First-principles data

1. mattagamite (cobalt ditelluride), (001) surface plane, 9.8 Å slab: GGA-PBE mean distance to the nearest neighbour 2.478 Å, distance between the film's outermost nuclei 7.841 Å, shortest distance between two atoms 2.391 Å